Computed values

DFT-PBEsol gives keatite (silicon dioxide) a mean electron mass of 0.54 m_e. In experiments on SiO2 (amorphous), the electron mass is 0.5 m_e (film, tunnelling effective mass, thermally grown thin oxide, Fowler-Nordheim tunnelling).